We ran r2SCAN on an O atom (bonded to 3 Ga; 2.67 Å from the defect) at an O vacancy holding one H (charge +1; as H on metal; the missing O was bonded to 3 Ga; nearest metals Ga at 1.8 Å, Ga at 2.0 Å, Ga at 2.1 Å, Ga at 3.1 Å and Ga at 3.6 Å) in amorphous In-Ga oxide (In:Ga = 1:5) (remark: not checked against measurements; a learned potential made the glass; without the cell's charged background, about 0.2 eV higher per unit of positive charge; with the core hole its sign may differ) and found that its initial-state chemical shift of the O 1s binding energy from its mean in the defect-free film is -0.69 eV and its defect-induced initial-state shift in the O 1s binding energy of the same atom is -0.14 eV. When an O atom (bonded to 3 In and 1 Zn; 2.93 Å from the defect) at interstitial H (charge +1; as a hydroxyl; nearest metals In at 2.4 Å, In at 2.6 Å, Zn at 2.8 Å, In at 2.8 Å and In at 2.8 Å) in In-Zn-O in the amorphous phase (In:Zn at. ratio 5:1) is calculated with r2SCAN (remark: not checked against measurements; a learned potential made the glass; without the cell's charged background, about 0.2 eV higher per unit of positive charge; with the core hole its sign may differ), the initial-state chemical shift of the O 1s binding energy from its mean in the defect-free film is 0.15 eV and the defect-induced initial-state shift in the O 1s binding energy of the same atom is 0.06 eV. We ran r2SCAN on an O atom (bonded to 2 Ga and 1 Zn; 3.53 Å from the defect) at interstitial H (charge -1; as H on metal; nearest metals Ga at 1.7 Å, Zn at 1.8 Å, Ga at 2.7 Å, Ga at 3.1 Å and In at 3.2 Å) in amorphous In-Ga-Zn oxide (In:Ga:Zn = 2:3:1) (remark: not checked against measurements; a learned potential made the glass; usually not the lowest form at this charge; without the cell's charged background, about 0.2 eV higher per unit of positive charge; with the core hole its sign may differ) and found that its initial-state chemical shift of the O 1s binding energy from its mean in the defect-free film is -0.09 eV and its defect-induced initial-state shift in the O 1s binding energy of the same atom is 0.09 eV. We ran r2SCAN on an O atom (bonded to 2 In and 2 Zn; 2.84 Å from the defect) at an O vacancy holding two H (charge +2; as one H on metal and a hydroxyl; the missing O was bonded to 3 In and 1 Zn; nearest metals In at 2.1 Å, In at 2.1 Å, Zn at 2.5 Å, In at 2.6 Å and Zn at 3.2 Å) in amorphous InGaZnO_x (In/Ga/Zn molar ratio 2/1/3) (remark: not checked against measurements; a learned potential made the glass; without the cell's charged background, about 0.2 eV higher per unit of positive charge; with the core hole its sign may differ) and found that its initial-state chemical shift of the O 1s binding energy from its mean in the defect-free film is -0.11 eV and its defect-induced initial-state shift in the O 1s binding energy of the same atom is 0.30 eV. We ran r2SCAN on an O atom (bonded to 1 In, 1 Ga and 1 Zn; 3.04 Å from the defect) at an O vacancy with one H 4.2 Å away (charge -1; as H on metal; the missing O was bonded to 2 In, 1 Ga and 1 Zn; the metals nearest to the vacant site are In at 1.6 Å, In at 2.0 Å, Zn at 2.2 Å, Ga at 3.3 Å and Ga at 3.4 Å) in amorphous InGaZnO4 (remark: not checked against measurements; a learned potential made the glass; metals trap two of the electrons, and in HSE06 such forms are almost never as stable as charge +1; without the cell's charged background, about 0.2 eV higher per unit of positive charge; with the core hole its sign may differ) and found that its initial-state chemical shift of the O 1s binding energy from its mean in the defect-free film is 0.22 eV and its defect-induced initial-state shift in the O 1s binding energy of the same atom is 0.15 eV. When an O atom (bonded to 4 Zn; 3.81 Å from the defect) at an O vacancy with one H 2.3 Å away (charge -1; as H on metal; the missing O was bonded to 1 Ga and 3 Zn; the metals nearest to the vacant site are Zn at 1.3 Å, Ga at 1.5 Å, Zn at 2.0 Å, Zn at 2.4 Å and Zn at 3.5 Å) in Ga-Zn-O in the amorphous phase (Ga:Zn at. ratio 1:5) is calculated with r2SCAN (remark: not checked against measurements; a learned potential made the glass; metals trap two of the electrons, and in HSE06 such forms are almost never as stable as charge +1; without the cell's charged background, about 0.2 eV higher per unit of positive charge; with the core hole its sign may differ), the initial-state chemical shift of the O 1s binding energy from its mean in the defect-free film is -0.32 eV and the defect-induced initial-state shift in the O 1s binding energy of the same atom is 0.12 eV. When an O atom (bonded to 1 In, 1 Ga and 1 Zn; 1.61 Å from the defect) at interstitial H (charge -1; as a hydroxyl; nearest metals Ga at 2.5 Å, Zn at 2.5 Å, Zn at 2.6 Å, Ga at 2.7 Å and In at 2.9 Å) in amorphous In-Ga-Zn oxide (In:Ga:Zn = 1:3:2) is calculated with r2SCAN (remark: not checked against measurements; a learned potential made the glass; metals trap two of the electrons, and in HSE06 such forms are almost never as stable as charge +1; includes a lasting rearrangement of the glass; without the cell's charged background, about 0.2 eV higher per unit of positive charge; with the core hole its sign may differ), the initial-state chemical shift of the O 1s binding energy from its mean in the defect-free film is -0.09 eV and the defect-induced initial-state shift in the O 1s binding energy of the same atom is 0.44 eV. When an O atom (bonded to 2 In and 2 Zn; 3.03 Å from the defect) at an O vacancy (charge 0; the missing O was bonded to 4 Zn; nearest metals Zn at 1.5 Å, Zn at 1.6 Å, Zn at 1.7 Å, Zn at 2.9 Å and Zn at 3.2 Å) in amorphous InGaZnO_x (In/Ga/Zn molar ratio 5/1/6) is calculated with r2SCAN (remark: not checked against measurements; a learned potential made the glass; with the core hole its sign may differ), the initial-state chemical shift of the O 1s binding energy from its mean in the defect-free film is 0.04 eV and the defect-induced initial-state shift in the O 1s binding energy of the same atom is -0.04 eV. We ran r2SCAN on an O atom (bonded to 3 In and 1 Ga; 3.84 Å from the defect) at interstitial H (charge -1; as H on metal; nearest metals Ga at 1.7 Å, In at 2.3 Å, Ga at 2.9 Å, Ga at 3.2 Å and In at 3.3 Å) in amorphous In-Ga oxide (In:Ga = 3:1) (remark: not checked against measurements; a learned potential made the glass; usually not the lowest form at this charge; without the cell's charged background, about 0.2 eV higher per unit of positive charge; with the core hole its sign may differ) and found that its initial-state chemical shift of the O 1s binding energy from its mean in the defect-free film is -0.62 eV and its defect-induced initial-state shift in the O 1s binding energy of the same atom is -0.03 eV. When an O atom (bonded to 2 Ga and 2 Zn; 3.61 Å from the defect) at an O vacancy holding two H (charge +2; as one H on metal and a hydroxyl; the missing O was bonded to 1 Ga and 3 Zn; nearest metals Ga at 1.7 Å, Zn at 2.3 Å, Zn at 2.8 Å, Zn at 3.0 Å and Zn at 3.4 Å) in Ga-Zn-O in the amorphous phase (Ga:Zn at. ratio 1:2) is calculated with r2SCAN (remark: not checked against measurements; a learned potential made the glass; without the cell's charged background, about 0.2 eV higher per unit of positive charge; with the core hole its sign may differ), the initial-state chemical shift of the O 1s binding energy from its mean in the defect-free film is 0.59 eV and the defect-induced initial-state shift in the O 1s binding energy of the same atom is 0.04 eV. When an O atom (bonded to 2 In and 2 Ga; 3.41 Å from the defect) at an O vacancy holding one H (charge -1; as H on metal; the missing O was bonded to 2 In and 1 Ga; nearest metals Ga at 1.9 Å, In at 2.1 Å, In at 2.3 Å, In at 3.2 Å and Ga at 3.3 Å) in In-Ga-O in the amorphous phase (In:Ga at. ratio 2:1) is calculated with r2SCAN (remark: not checked against measurements; a learned potential made the glass; metals trap two of the electrons, and in HSE06 such forms are almost never as stable as charge +1; without the cell's charged background, about 0.2 eV higher per unit of positive charge; with the core hole its sign may differ), the initial-state chemical shift of the O 1s binding energy from its mean in the defect-free film is 0.24 eV and the defect-induced initial-state shift in the O 1s binding energy of the same atom is 0.19 eV. We ran r2SCAN on an O atom (bonded to 1 In, 1 Ga and 1 Zn; 2.67 Å from the defect) at an O vacancy holding one H (charge -1; as H on metal; the missing O was bonded to 3 Ga; nearest metals Ga at 1.6 Å, Ga at 1.7 Å, Ga at 2.1 Å, Ga at 3.4 Å and Ga at 3.5 Å) in amorphous InGaZnO_x (In/Ga/Zn molar ratio 1/4/1) (remark: not checked against measurements; a learned potential made the glass; metals trap two of the electrons, and in HSE06 such forms are almost never as stable as charge +1; without the cell's charged background, about 0.2 eV higher per unit of positive charge; with the core hole its sign may differ) and found that its initial-state chemical shift of the O 1s binding energy from its mean in the defect-free film is -0.68 eV and its defect-induced initial-state shift in the O 1s binding energy of the same atom is -0.14 eV. We ran r2SCAN on an O atom (bonded to 2 In and 1 Ga; 3.86 Å from the defect) at an O vacancy (charge +2; the missing O was bonded to 4 In; nearest metals In at 2.2 Å, In at 2.4 Å, In at 2.5 Å, In at 2.5 Å and In at 3.0 Å) in amorphous InGaZnO_x (In/Ga/Zn molar ratio 3/2/1) (remark: not checked against measurements; a learned potential made the glass; without the cell's charged background, about 0.2 eV higher per unit of positive charge; with the core hole its sign may differ) and found that its initial-state chemical shift of the O 1s binding energy from its mean in the defect-free film is 0.09 eV and its defect-induced initial-state shift in the O 1s binding energy of the same atom is -0.02 eV. When an O atom (bonded to 2 In and 1 Ga; 2.24 Å from the defect) at an O vacancy (charge +2; the missing O was bonded to 1 In and 2 Ga; nearest metals In at 2.2 Å, Ga at 2.4 Å, Ga at 2.8 Å, In at 2.9 Å and In at 3.4 Å) in amorphous In-Ga oxide (In:Ga = 1:1) is calculated with r2SCAN (remark: not checked against measurements; a learned potential made the glass; includes a lasting rearrangement of the glass; without the cell's charged background, about 0.2 eV higher per unit of positive charge; with the core hole its sign may differ), the initial-state chemical shift of the O 1s binding energy from its mean in the defect-free film is -0.28 eV and the defect-induced initial-state shift in the O 1s binding energy of the same atom is 0.24 eV. We ran r2SCAN on an O atom (bonded to 3 Ga; 2.90 Å from the defect) at an O vacancy (charge +2; the missing O was bonded to 3 Ga; nearest metals Ga at 2.1 Å, Ga at 2.1 Å, Ga at 2.2 Å, Ga at 3.1 Å and Ga at 3.1 Å) in amorphous Ga2O3 (remark: not checked against measurements; a learned potential made the glass; without the cell's charged background, about 0.2 eV higher per unit of positive charge; with the core hole its sign may differ) and found that its initial-state chemical shift of the O 1s binding energy from its mean in the defect-free film is 0.35 eV and its defect-induced initial-state shift in the O 1s binding energy of the same atom is 0.40 eV. When an O atom (bonded to 2 Ga and 2 Zn; to 2 Ga and 1 Zn without the defect; 3.30 Å from the defect) at interstitial H (charge +1; as a hydroxyl; nearest metals Ga at 2.4 Å, Zn at 2.6 Å, Zn at 2.6 Å, Ga at 2.6 Å and Zn at 2.7 Å) in Ga-Zn-O in the amorphous phase (Ga:Zn at. ratio 1:1) is calculated with r2SCAN (remark: not checked against measurements; a learned potential made the glass; without the cell's charged background, about 0.2 eV higher per unit of positive charge; with the core hole its sign may differ), the initial-state chemical shift of the O 1s binding energy from its mean in the defect-free film is 0.61 eV and the defect-induced initial-state shift in the O 1s binding energy of the same atom is 0.51 eV. When an O atom (bonded to 2 Ga and 1 Zn; 3.22 Å from the defect) at interstitial H (charge +1; as a hydroxyl; nearest metals Ga at 2.3 Å, Zn at 2.5 Å, Zn at 2.5 Å, Ga at 2.9 Å and Ga at 3.1 Å) in amorphous Ga-Zn oxide (Ga:Zn = 2:1) is calculated with r2SCAN (remark: not checked against measurements; a learned potential made the glass; without the cell's charged background, about 0.2 eV higher per unit of positive charge; with the core hole its sign may differ), the initial-state chemical shift of the O 1s binding energy from its mean in the defect-free film is 0.21 eV and the defect-induced initial-state shift in the O 1s binding energy of the same atom is 0.06 eV. When an O atom (bonded to 1 In and 2 Ga; 3.37 Å from the defect) at an O vacancy holding one H (charge +1; as H on metal; the missing O was bonded to 1 In and 2 Ga; nearest metals Ga at 1.9 Å, In at 2.2 Å, Ga at 2.3 Å, Ga at 3.1 Å and Ga at 3.7 Å) in In-Ga-O in the amorphous phase (In:Ga at. ratio 1:2) is calculated with r2SCAN (remark: not checked against measurements; a learned potential made the glass; without the cell's charged background, about 0.2 eV higher per unit of positive charge; with the core hole its sign may differ), the initial-state chemical shift of the O 1s binding energy from its mean in the defect-free film is 0.56 eV and the defect-induced initial-state shift in the O 1s binding energy of the same atom is 0.10 eV. We ran r2SCAN on an O atom (bonded to 1 Ga and 2 Zn; 3.51 Å from the defect) at an O vacancy (charge 0; the missing O was bonded to 1 In, 1 Ga and 2 Zn; nearest metals Zn at 1.8 Å, In at 1.9 Å, Zn at 1.9 Å, Ga at 2.5 Å and Zn at 3.4 Å) in amorphous In-Ga-Zn oxide (In:Ga:Zn = 1:1:2) (remark: not checked against measurements; a learned potential made the glass; with the core hole its sign may differ) and found that its initial-state chemical shift of the O 1s binding energy from its mean in the defect-free film is -0.26 eV and its defect-induced initial-state shift in the O 1s binding energy of the same atom is -0.02 eV. We ran r2SCAN on an O atom (bonded to 4 In; 3.88 Å from the defect) at interstitial H (charge +1; as a hydroxyl; nearest metals In at 2.5 Å, In at 2.6 Å, In at 2.7 Å, In at 2.8 Å and In at 2.9 Å) in amorphous form of In2O3 (remark: not checked against measurements; a learned potential made the glass; without the cell's charged background, about 0.2 eV higher per unit of positive charge; with the core hole its sign may differ) and found that its initial-state chemical shift of the O 1s binding energy from its mean in the defect-free film is 0.35 eV and its defect-induced initial-state shift in the O 1s binding energy of the same atom is 0.09 eV. We ran r2SCAN on an O atom (neighbours Zn at 1.84 Å (which has 4 O), Zn at 1.84 Å (4 O), In at 2.11 Å (4 O); H at 2.26 Å; 2.26 Å from the defect) at an O vacancy with one H 4.1 Å away (charge -1; as H on metal; the missing O was bonded to 1 In and 3 Zn; the metals nearest to the vacant site are In at 1.4 Å, Zn at 1.8 Å, Zn at 2.1 Å, Zn at 2.7 Å and Zn at 3.3 Å) in In-Zn-O in the amorphous phase (In:Zn at. ratio 1:3) (remark: not checked against measurements; a learned potential made the glass; it may ionize in a larger cell; metals trap two of the electrons, and in HSE06 such forms are almost never as stable as charge +1; without the cell's charged background, about 0.2 eV higher per unit of positive charge; with the core hole its sign may differ) and found that its initial-state chemical shift of the O 1s binding energy from its mean in the defect-free film is -1.11 eV and its defect-induced initial-state shift in the O 1s binding energy of the same atom is -1.66 eV. When an O atom (bonded to 1 In and 3 Zn; 3.15 Å from the defect) at interstitial H (charge -1; as H on metal; nearest metals Zn at 1.6 Å, Zn at 1.8 Å, Zn at 2.2 Å, Zn at 3.3 Å and Zn at 3.3 Å) in In-Zn-O in the amorphous phase (In:Zn at. ratio 1:5) is calculated with r2SCAN (remark: not checked against measurements; a learned potential made the glass; usually not the lowest form at this charge; includes a lasting rearrangement of the glass; without the cell's charged background, about 0.2 eV higher per unit of positive charge; with the core hole its sign may differ), the initial-state chemical shift of the O 1s binding energy from its mean in the defect-free film is 0.01 eV and the defect-induced initial-state shift in the O 1s binding energy of the same atom is -0.02 eV. When an O atom (bonded to 3 In; 2.37 Å from the defect) at an O vacancy (charge +2; the missing O was bonded to 1 In, 1 Ga and 1 Zn; nearest metals In at 2.1 Å, Ga at 2.1 Å, Zn at 2.4 Å, In at 3.2 Å and Ga at 3.3 Å) in amorphous InGaZnO_x (In/Ga/Zn molar ratio 3/1/1) is calculated with r2SCAN (remark: not checked against measurements; a learned potential made the glass; without the cell's charged background, about 0.2 eV higher per unit of positive charge; with the core hole its sign may differ), the initial-state chemical shift of the O 1s binding energy from its mean in the defect-free film is 0.23 eV and the defect-induced initial-state shift in the O 1s binding energy of the same atom is 0.38 eV. When an O atom (bonded to 1 In, 2 Ga and 1 Zn; to 2 Ga and 1 Zn without the defect; 3.12 Å from the defect) at an O vacancy (charge +2; the missing O was bonded to 2 In and 1 Ga; nearest metals In at 1.4 Å, In at 2.5 Å, Zn at 2.9 Å, Ga at 3.0 Å and Zn at 3.3 Å) in amorphous In-Ga-Zn oxide (In:Ga:Zn = 5:1:3) is calculated with r2SCAN (remark: not checked against measurements; a learned potential made the glass; includes a lasting rearrangement of the glass; without the cell's charged background, about 0.2 eV higher per unit of positive charge; with the core hole its sign may differ), the initial-state chemical shift of the O 1s binding energy from its mean in the defect-free film is 0.97 eV and the defect-induced initial-state shift in the O 1s binding energy of the same atom is 0.26 eV.